First-principles data

isolated slab with 5 metal-atom layers built from bulk ferroelectric Pca21 HfO<sub>2</sub> in the (111) orientation, polar axis c, with 1 × (O replaced by 2 Cl) on each face per 45 Å² cell by r2SCAN+rVV10 (remark: not checked against measurements) => spacing between cation layers 1 and 2 (counted from the polarization's positive face) 2.974 Å, spacing between cation layers 2 and 3 (counted from the polarization's positive face) 2.969 Å, spacing between cation layers 3 and 4 (counted from the polarization's positive face) 2.976 Å, spacing between cation layers 4 and 5 (counted from the polarization's positive face) 2.995 Å
a free-standing (010) film of 6 cation layers cut from monoclinic (P21/c) Hf0.5Zr0.5O2, Hf and Zr in alternate planes, with 1 H2O taken up on each face per 27 Å² cell by r2SCAN+rVV10 (remark: not checked against measurements; sensitive to the arrangement of H) => spacing between cation layers 1 and 2 (counted from the face with the higher vacuum level) 2.604 Å, spacing between cation layers 2 and 3 (counted from the face with the higher vacuum level) 2.612 Å, spacing between cation layers 3 and 4 (counted from the face with the higher vacuum level) 2.601 Å, spacing between cation layers 4 and 5 (counted from the face with the higher vacuum level) 2.612 Å, spacing between cation layers 5 and 6 (counted from the face with the higher vacuum level) 2.605 Å
a free-standing (011) film of 8 cation layers cut from monoclinic (P21/c) ZrO2, with 5 H2O taken up on each face per 38 Å² cell by r2SCAN+rVV10 (remark: not checked against measurements) => spacing between cation layers 1 and 2 (counted from the surface, mean of both faces) 1.597 Å, spacing between cation layers 2 and 3 (counted from the surface, mean of both faces) 2.123 Å, spacing between cation layers 3 and 4 (counted from the surface, mean of both faces) 1.586 Å, spacing between cation layers 4 and 5 (counted from the surface, mean of both faces) 2.131 Å